Calculated properties

When H1 La1 O2 [P2₁/m, #11] ((001) biaxial strain, ε = -4.5%) is calculated with PBEsol, the mean electron mass is 0.61 m_e.
We ran r2SCAN on scandium tantalate [I4̄m2, #119] (remark: doubtful) and found that its mean electron mass is 0.52 m_e.